{"compound": "NiPdFe", "space_group": "I4mm", "method": "PBEsol+DMFT", "maximum PM-phase persistent d-shell moment [Bohr magnetons]": 2.655, "largest instantaneous d-shell magnetic moment [Bohr magnetons]": 2.845}
{"compound": "BiNiF5", "space_group": "C2/c", "system": "Ni-site Al (Al_Ni), site fraction 1/4", "method": "PBEsol+DMFT", "remark": "not the ground state", "maximum PM-phase persistent d-shell moment [Bohr magnetons]": 1.945, "largest instantaneous d-shell magnetic moment [Bohr magnetons]": 1.960}
{"compound": "vanadyl molybdate", "space_group": "P4/n", "method": "PBEsol+DMFT", "maximum PM-phase persistent d-shell moment [Bohr magnetons]": 0.803, "largest instantaneous d-shell magnetic moment [Bohr magnetons]": 1.591}
{"compound": "VNb2CN2", "space_group": "P3m1", "system": "neutral vanadium-site vacancy (v_V) (next to 6 N), supercell of 48 atoms", "method": "PBEsol+DMFT", "maximum PM-phase persistent d-shell moment [Bohr magnetons]": 0.720, "largest instantaneous d-shell magnetic moment [Bohr magnetons]": 1.830}
{"compound": "(11-20)-oriented NiSrTeO6 surface", "space_group": "P312", "system": "5.0 Å slab", "method": "PBEsol+DMFT", "maximum PM-phase persistent d-shell moment [Bohr magnetons]": 0.213, "largest instantaneous d-shell magnetic moment [Bohr magnetons]": 1.277}
{"compound": "Nb2Cr2C3Si", "space_group": "P3m1", "system": "Si-site Sn (Sn_Si) (12-fold site), 16.7% Sn substitution", "method": "PBEsol+DMFT", "maximum PM-phase persistent d-shell moment [Bohr magnetons]": 1.410, "largest instantaneous d-shell magnetic moment [Bohr magnetons]": 2.295}
{"compound": "PtCoB2", "space_group": "C2/m", "method": "PBEsol+DMFT", "maximum PM-phase persistent d-shell moment [Bohr magnetons]": 0.132, "largest instantaneous d-shell magnetic moment [Bohr magnetons]": 1.423, "quasiparticle mass renormalization": 1.266}
{"compound": "GaZnMn2", "space_group": "Fm-3m", "system": "Mn-site Ni (Ni_Mn), site fraction 1/16", "method": "PBEsol+DMFT", "maximum PM-phase persistent d-shell moment [Bohr magnetons]": 2.753, "largest instantaneous d-shell magnetic moment [Bohr magnetons]": 3.079}